compound & space group & functional & remark & result \\
\hline
Sr3Pt4Si4 & Immm & r²SCAN & - & formation energy -0.97 eV per atom \\
SrIrPd2Al4 & R-3m & r²SCAN & - & unscreened plasma energy of free electrons 4.49 eV; least unscreened plasma energy over polarisations 2.83 eV; lowest plasmon 15.68 eV; plasmonic quality −ε1/ε2 at 633 nm 0.53; sunlight absorbed by an opaque piece 45 %; daylight through a 10 nm film 40 % \\
Pt5Zn2Si & Pbam & r²SCAN & - & elastic constant (C11) 284 GPa; elastic constant (C12) 151 GPa; elastic constant (C13) 188 GPa; elastic constant (C22) 331 GPa; elastic constant (C23) 181 GPa; elastic constant (C33) 313 GPa \\
α-PdSn2 & - & r²SCAN & - & width of hyperbolic range 0.00 eV; mean interband ε2 from 800 to 2500 nm 39 \\
BaMgGaGe2 & I-4m2 & r²SCAN & - & nearest neighbours (Ga–Ge) 2.72 Å; nearest neighbours (Mg–Ge) 2.72 Å; nearest neighbours (Ba–Ge) 3.46 Å \\
KSb5S8 & Pc & r2SCAN+SOC & - & valence spin splitting 4 meV; conduction spin splitting 66 meV \\
Nb2WO6 & P4_2/mnm & r2SCAN+U & - & bulk modulus 243 GPa \\
CsZn4(BO3)3 & P2/c & r2SCAN shifted to the HSE06 gap & - & onset of direct absorption at 1 per μm 5.50 eV; theoretical onset above band gap 0.68 eV; onset of direct absorption at 10 per μm 6.80 eV; direct absorption at 589 nm 0.00 per μm; efficiency of an ideal solar cell 0.5 μm thick by direct absorption 0.0 % \\
CaCoF4 & I4_1/a & r2SCAN+U & elastically unstable & elastic constant (C16) 41.8 GPa \\
Ba2Ag4Bi3Sb & P-4m2 & r2SCAN+rVV10 & - & resistivity times mean free path along worst axis 82.7 ×10⁻¹⁶ Ω m² \\
CaIr4Sn6 & I-42m & r²SCAN & - & formation energy -0.45 eV per atom \\
Fr2KCdF6 & Fm-3m & r²SCAN & - & magnetisation 0.057 T; spin polarisation at Fermi level -100 % \\
double perovskite Cs2NaErCl6 & - & r2SCAN+rVV10 & - & electron effective mass 1.50 electron masses \\
Eu2(CN2)Cl2 & C2/m & HSE & - & theoretical least direct gap 3.20 eV \\
Ni13As2 & P-1 & r²SCAN & - & nearest neighbours (Ni–As) 2.38 Å; nearest neighbours (Ni–Ni) 2.43 Å \\
Rb2RhI2Br4 & Fmmm & r2SCAN+rVV10 & - & magnetisation 0.038 T; spin polarisation at Fermi level -67 % \\